Calculated properties

A neutral Sc monovacancy (V_Sc) (next to 8 In and 4 Sc) in tetragonal Al1 In2 Sc3 in No. 123 (24-atom host supercell) was studied in TM, where its density of states within about 0.4 eV of the Fermi level equals 0.745 states/eV per atom. The (10-10) surface of Sc3Rh2PdGa3 in P-62m (18.6 Å film) was studied in GGA-PBEsol (remark: doubtful), where its density of states within about 0.2 eV of the Fermi level equals 0.677 states/eV per atom. A neutral In monovacancy (V_In) in tetragonal In1 Mg2 Rh4 Ti1 in No. 123 (32-atom supercell, referenced to the pure elements) was studied in vdW-DF3-opt1 (remark: doubtful: it includes the strain energy of another functional's geometry), where its formation energy equals 3.75 eV. orthorhombic Ca1 O2 Zn1(001) in No. 62 (thickness t = 16.0 Å) was studied in GGA-PBEsol, where its surface energy equals 1.22 J/m². Within r2SCAN+SOC, the (100) surface of Pt2CuAl in I4/mmm (8.0 Å film) is found to have a density of states within about 0.2 eV of the Fermi level of 0.419 states/eV per atom. orthorhombic As1 Rh1 Te1(100) in No. 29 (thickness t = 9.2 Å) was studied in BEEF-vdW (remark: doubtful: it includes the strain energy of another functional's geometry), where its surface energy equals 0.91 J/m². monoclinic C1 Ge4(110) in No. 12 (thickness t = 14.4 Å) was studied in AM05, where its electron affinity equals 4.20 eV. Cs4Ca2Cl4I3Br in Amm2 was studied in r2SCAN meta-GGA, where its calculated band gap equals 4.99 eV.